reaction Ru(dmpd)2* → Ru(CH3C(CH2)CHC(CH2)CH2)(dmpd)* + H* on Ru(10-15) precovered with 1.2 dmpd per nm², 1.69 nm² cell, dmpd: 2,4-dimethylpentadienyl / RPBE//rev-vdW-DF2 (remark: an adsorbed state may be short-lived; the reactant is unbound in this method, so this means little) / activation barrier from the adsorbed reactant 0.43 eV
the reaction BH2* → BH* + H* on Rh(100) / optB88-vdW//rev-vdW-DF2 (remark: the same calculation in rev-vdW-DF2 missed its lab check) / activation barrier from the adsorbed reactant 0.09 eV
dissociation of adsorbed SiH2CH2CHCH2 into adsorbed SiHCH2CHCH2 and H on Ni/Si-terminated NiSi(010) (b < a < c setting) / r2SCAN+rVV10//rev-vdW-DF2 (remark: the same calculation in rev-vdW-DF2 missed its lab check) / activation barrier from the adsorbed reactant 0.25 eV
the reaction Ir(CH2CHCH2)2(CH2CHCH)* → Ir(CH2CHCH2)2* + CH2CHCH* on Ir(100) / rev-vdW-DF2 (remark: this method missed its lab check) / activation barrier from the adsorbed reactant 0.34 eV
reaction Al(N(CH3)2)2F* → Al(N(CH3)2)2* + F* on Al-terminated D023-ZrAl3(110) / r2SCAN+rVV10//rev-vdW-DF2 (remark: the same calculation in rev-vdW-DF2 missed its lab check) / activation barrier from the adsorbed reactant 0.67 eV / energy of the transition state relative to the gas-phase reactant -2.67 eV
the reaction CH3CH(CH3)OH* → CH3CH(CH3)O* + H* on Mo(110) precovered with 4.5 N(CH3)2 per nm², 1.12 nm² cell / rev-vdW-DF2 (remark: this method missed its lab check on clean surfaces' barriers; the layer rearranges into a higher form than its reference, and a lower one may exist) / activation barrier from the adsorbed reactant 0.43 eV